{"formula": "BaGeO6Te", "sg": "P312, No. 149", "xc": "r²SCAN+rVV10", "density [g/cm³]": 5.51, "energy above competing phases [meV/atom]": -51, "cohesive energy [eV/atom]": 4.90}
{"formula": "Ta2Pt", "sg": "P4/nmm", "xc": "r2SCAN", "density [g/cm³]": 17.98, "cohesive energy [eV/atom]": 7.67, "states at Fermi level [per eV per atom]": 0.78}
{"formula": "YGaHf2Se6", "sg": "P-31m", "xc": "r²SCAN+rVV10", "density [g/cm³]": 6.23, "energy above competing phases [meV/atom]": 96, "cohesive energy [eV/atom]": 5.14}
{"formula": "B2Os2Th", "sg": "Fddd, No. 70", "xc": "r2SCAN", "density [g/cm³]": 13.89, "energy above competing phases [meV/atom]": -94, "cohesive energy [eV/atom]": 7.44, "states at Fermi level [per eV per atom]": 0.27}
{"formula": "Cu4Pt4Th3", "sg": "Immm, No. 71", "xc": "r2SCAN", "density [g/cm³]": 13.72, "cohesive energy [eV/atom]": 5.89, "states at Fermi level [per eV per atom]": 0.515}
{"formula": "Cu9Rb2S6", "sg": "Pm, No. 6", "xc": "r2SCAN", "density [g/cm³]": 4.90, "energy above competing phases [meV/atom]": 23, "cohesive energy [eV/atom]": 3.68, "states at Fermi level [per eV per atom]": 0.20}
{"formula": "WIr", "sg": "P4/mmm", "xc": "PBE", "density [g/cm³]": 20.61, "cohesive energy [eV/atom]": 8.16, "states at Fermi level [per eV per atom]": 0.44}
{"formula": "omega-Al7Cu2Fe", "xc": "r2SCAN", "density [g/cm³]": 4.29, "energy above competing phases [meV/atom]": 9, "cohesive energy [eV/atom]": 3.97, "states at Fermi level [per eV per atom]": 0.24, "measured": "density = 4.3 g/cm³ (tetragonal, β(FeCu))"}
{"formula": "sodium iodate", "sg": "Pnma, No. 62", "xc": "r²SCAN+rVV10", "density [g/cm³]": 4.60, "energy above competing phases [meV/atom]": -95, "cohesive energy [eV/atom]": 3.24, "measured": "density = 4.277 g/cm³ (orthorhombic, 290.65 K)"}
{"formula": "bismuth orthophosphate", "sg": "I41/amd, No. 141", "xc": "r2SCAN", "density [g/cm³]": 6.43, "energy above competing phases [meV/atom]": 31, "cohesive energy [eV/atom]": 4.90, "measured": "BiPO4 (P21/m): density = 6.323 g/cm³"}
{"formula": "lutetium oxide chloride", "sg": "P4/nmm, No. 129", "xc": "r²SCAN+D4", "density [g/cm³]": 7.87, "energy above competing phases [meV/atom]": 60}
{"formula": "Pd3Bi2Se2", "sg": "C2/m", "xc": "r2SCAN", "density [g/cm³]": 9.52, "energy above competing phases [meV/atom]": -1, "cohesive energy [eV/atom]": 3.51, "states at Fermi level [per eV per atom]": 0.28}
{"formula": "lithium hexafluorostannate", "sg": "P42/mnm, No. 136", "xc": "r2SCAN", "density [g/cm³]": 4.07, "energy above competing phases [meV/atom]": 10, "cohesive energy [eV/atom]": 4.28}
{"formula": "Ti5Mn10Al27Pb5", "sg": "P4mm", "xc": "r2SCAN", "density [g/cm³]": 5.42, "energy above competing phases [meV/atom]": 31, "cohesive energy [eV/atom]": 3.85, "states at Fermi level [per eV per atom]": 0.39}
{"formula": "PbSb2O6-type CaSb2O6", "sg": "P-31m", "xc": "r2SCAN", "density [g/cm³]": 5.24, "energy above competing phases [meV/atom]": -78, "cohesive energy [eV/atom]": 4.76}
{"formula": "anhydrous magnesium sulfate", "sg": "R-3c, No. 167", "xc": "r2SCAN", "density [g/cm³]": 2.78, "energy above competing phases [meV/atom]": 25, "cohesive energy [eV/atom]": 4.74, "measured": "MgSO4 (orthorhombic, Cmcm): density = 2.96 g/cm³; MgSO4 (phase not stated): cohesive energy = 4.668 eV per atom (from formation enthalpy)"}